Computed values

At the r²SCAN+rVV10 level, In3Te2Se (I4/mmm, no. 139) shows an energy of the cheapest swap of two unlike atoms of 1.20 eV.